First-principles data

Task: estimate the the RPA on formation and cohesion (on r2SCAN's orbitals) result for Ba3Si4P6 (space group P21/m).
Answer: atomisation energy per atom within the random phase approximation (RPA) 4.13 eV/atom and RPA-calculated E<sub>form</sub> -0.80 eV/atom

Q: What does r²SCAN give for zinc-blende MgSe (space group F-43m)?
A: The net magnetic moment μ is 0.00 μ_B/atom.

Q: What does GGA-PBEsol give for A15 Ti<sub>3</sub>Ir(221) surface?
A: The specific surface energy is 2.34 J m-2.

Q: What does r²SCAN give for CaTh<sub>4</sub>Pd<sub>15</sub> (space group P4/mmm)?
A: The average volume per atom is 18.1 A^3/atom.

Q: What does r²SCAN give for Ti<sub>4</sub>Sn(102) surface (space group P2<sub>1</sub>/m)?
A: The WF is 3.88 eV.

Task: estimate the diffusion Monte Carlo on cohesion (with LDA's fixed nodes, against r2SCAN+rVV10) result for magnesium sulphate (space group Pnma).
Answer: DMC correction to E<sub>coh</sub> -0.18 eV/atom

Task: estimate the r²SCAN result for BaZn (space group Pm-3m).
Answer: B<sub>0</sub> 23 GPa

Task: estimate the r2SCAN+DMFT at 600 K result for Ca<sub>2</sub>VO<sub>3</sub> (space group P-3m1) (double counting: following, kelvin: 600).
Answer: percentage of magnetic-ion-derived states at the poorer edge of the DMFT gap E<sub>g</sub>, reported as 0 if E<sub>g</sub> is zero or set by a wide band 76 %

Task: estimate the r2SCAN+rVV10 result for ZnBeTe<sub>2</sub> (space group P-4m2).
Answer: modulus of rigidity (G) 32 GPa and Young's modulus 81 GPa

Q: What does r2SCAN+U+rVV10 give for CaTiF<sub>5</sub> (space group C2/c)?
A: The E<sub>form</sub> is -3.92 eV/atom.

Q: What does r²SCAN give for Zr<sub>3</sub>RhO (space group Cmcm)?
A: The modulus of rigidity (G) is 75.3 GPa and the Young's modulus is 196 GPa.

Task: estimate the diffusion Monte Carlo on cohesion (with LDA's fixed nodes) result for BeSiAsP (space group Cc).
Answer: E<sub>coh</sub> (DMC) 3.95 eV/atom

Q: What does r²SCAN give for chalcopyrite zinc tin arsenide(101) surface (remark: may be polar)?
A: The specific surface energy is 0.80 J m-2.

Task: estimate the r²SCAN result for Sc<sub>3</sub>Se<sub>2</sub> (space group Pnma).
Answer: B<sub>0</sub> 89 GPa

Q: What does r²SCAN give for the (130) surface of Ni2PdP (space group Cmcm) (no spin)?
A: The WF is 4.97 eV.

Q: What does r2SCAN+U give for cobalt(II) pyrophosphate (space group P2<sub>1</sub>/c)?
A: The E<sub>form</sub> is -2.13 eV/atom.